Calculated properties

Crystal; Symmetry; System; Functional; Result
HoWO4Cl; C2/m; electron carriers; r2SCAN + SOC; "Seebeck coefficient at 300 K and a carrier concentration of 1e+18 cm⁻³ -535 uV/K; Seebeck coefficient at 300 K and a carrier concentration of 1e+19 cm⁻³ -338 uV/K; Seebeck coefficient at 300 K and a carrier concentration of 1e+20 cm⁻³ -156 uV/K; Seebeck coefficient at 300 K and a carrier concentration of 1e+21 cm⁻³ -38 uV/K"
Li10B14O25Cl2; F23; electron carriers; r2SCAN + SOC; "Seebeck coefficient at 300 K and a carrier concentration of 1e+18 cm⁻³ -549 uV/K; Seebeck coefficient at 300 K and a carrier concentration of 1e+19 cm⁻³ -352 uV/K; Seebeck coefficient at 300 K and a carrier concentration of 1e+20 cm⁻³ -167 uV/K; Seebeck coefficient at 300 K and a carrier concentration of 1e+21 cm⁻³ -21 uV/K"
Cu2ZnSiTe3S; Cm; holes; HSE06 + SOC; "Seebeck coefficient at 300 K and a carrier concentration of 1e+18 cm⁻³ 392 uV/K; Seebeck coefficient at 300 K and a carrier concentration of 1e+19 cm⁻³ 209 uV/K; Seebeck coefficient at 300 K and a carrier concentration of 1e+20 cm⁻³ 86 uV/K; Seebeck coefficient at 300 K and a carrier concentration of 1e+21 cm⁻³ 57 uV/K"
NaI·2H2O; P-1; electron carriers; HSE06 + SOC; "Seebeck coefficient at 300 K and a carrier concentration of 1e+18 cm⁻³ -372 uV/K; Seebeck coefficient at 300 K and a carrier concentration of 1e+19 cm⁻³ -184 uV/K; Seebeck coefficient at 300 K and a carrier concentration of 1e+20 cm⁻³ -54 uV/K"